chalcopyrite CdSiAs2 (I-42d) (on the r2SCAN structure) was studied in CAM-B3LYP, where its theoretical band gap equals 3.71 eV. When it is measured, the band gap is 1.6 eV (chalcopyrite, 298 K).
Within DFT-HSE06, δ-cesium lead iodide (Pnma, orthorhombic) (on the r2SCAN+rVV10 structure) is found to have a theoretical band gap of 3.20 eV.